Computed values

When a neutral vanadium-on-strontium antisite defect in SrAgVO$_4$ [P2$_1$/m, no. 11] (periodic cell with 28 atoms) is calculated with PBEsol, the mean outward NN displacement Δr around the defect is -0.350 angstrom and the maximum atomic displacement in the host lattice is 1.319 angstrom.

We ran r2SCAN on a Si$_{In}^{×}$ center in Cr$_6$InSi [Pm$\bar{3}$, no. 200] (periodic cell with 32 atoms) and found that its mean outward NN displacement Δr around the defect is -0.108 angstrom and its maximum atomic displacement in the host lattice is 0.109 angstrom.

We ran r2SCAN on an Al$_{Cu}^{×}$ center (site 3 of 3) in Ca$_2$Cu$_4$AlGe$_3$ [P$\bar{4}$m2, no. 115] (periodic cell with 30 atoms) and found that its mean outward NN displacement Δr around the defect is 0.093 angstrom and its maximum atomic displacement in the host lattice is 0.114 angstrom.

When a Pd$_{W}^{×}$ center in WPd$_6$Zn [P4/mmm, no. 123] (periodic cell with 32 atoms) is calculated with r2SCAN, the mean outward NN displacement Δr around the defect is 0.052 angstrom and the maximum atomic displacement in the host lattice is 0.056 angstrom.

We ran r2SCAN on a Mo$_{Cu}^{×}$ center (next to 9 Al and 3 Mo) in NbMoCu$_2$Al$_8$ [P312, no. 149] (periodic cell with 36 atoms) and found that its mean outward NN displacement Δr around the defect is 0.021 angstrom and its maximum atomic displacement in the host lattice is 0.135 angstrom.

When a V$_{Ta}^{×}$ center (site 1 of 3) in Ta$_3$Mo [Pmma, no. 51] (periodic cell with 32 atoms) is calculated with r2SCAN (remark: doubtful: a label or description may not fit the structure that was computed), the mean outward NN displacement Δr around the defect is -0.031 angstrom.

When a V$_{Bi}^{×}$ center in Ti$_3$Bi [Pm$\bar{3}$n, no. 223] (periodic cell with 32 atoms) is calculated with r2SCAN, the mean outward NN displacement Δr around the defect is -0.082 angstrom and the maximum atomic displacement in the host lattice is 0.082 angstrom.

We ran r2SCAN on a V$_{Ti}^{×}$ center in MgLu$_2$TiO$_6$ [P2$_1$/c, no. 14] (periodic cell with 40 atoms) and found that its mean outward NN displacement Δr around the defect is 0.096 angstrom and its maximum atomic displacement in the host lattice is 0.245 angstrom.

We ran r2SCAN on a neutral Ni vacancy (next to 8 Al, 5 Ni and 1 Pt) in PtNi3Al4 [I4/mmm] (32-atom cell) and found that its mean outward NN displacement Δr around the defect is -0.023 angstrom and its maximum atomic displacement in the host lattice is 0.077 angstrom.

We ran r2SCAN on an Al$_{Mg}^{×}$ center (16-fold site) in Mg$_5$Al$_9$ [R$\bar{3}$m, no. 166] (periodic cell with 56 atoms) and found that its mean outward NN displacement Δr around the defect is -0.023 angstrom and its maximum atomic displacement in the host lattice is 0.057 angstrom.

When a V$_{In}^{×}$ center (site 3 of 5) in Ca$_3$MgIn$_{12}$ [P4/mmm, no. 123] (periodic cell with 32 atoms) is calculated with r2SCAN, the mean outward NN displacement Δr around the defect is -0.059 angstrom and the maximum atomic displacement in the host lattice is 0.334 angstrom.

We ran r2SCAN on a neutral Pt vacancy (next to 4 Pd and 8 Pt) in Pt6PdSn [P4/mmm] (32-atom cell) and found that its mean outward NN displacement Δr around the defect is -0.046 angstrom and its maximum atomic displacement in the host lattice is 0.094 angstrom.

When a neutral Ge vacancy (site 2 of 3) in SnGe7 [R3] (32-atom cell) is calculated with r2SCAN, the mean outward NN displacement Δr around the defect is -0.334 angstrom and the maximum atomic displacement in the host lattice is 1.000 angstrom.

When a Ge$_{Mg}^{×}$ center (next to 8 Au and 6 Mg) in Mg$_4$Au$_3$Ge [P4/mmm, no. 123] (periodic cell with 32 atoms) is calculated with r2SCAN, the mean outward NN displacement Δr around the defect is 0.003 angstrom and the maximum atomic displacement in the host lattice is 0.025 angstrom.

We ran PBEsol on a neutral In vacancy (site 3 of 8) in In8P3As2Sb3 [Cm] (48-atom cell) and found that its mean outward NN displacement Δr around the defect is -0.234 angstrom and its maximum atomic displacement in the host lattice is 0.643 angstrom.

When a V$_{C}^{×}$ center in Sm$_3$AlC [Pm$\bar{3}$m, no. 221] (periodic cell with 40 atoms) is calculated with PBEsol, the mean outward NN displacement Δr around the defect is 0.065 angstrom and the maximum atomic displacement in the host lattice is 0.065 angstrom.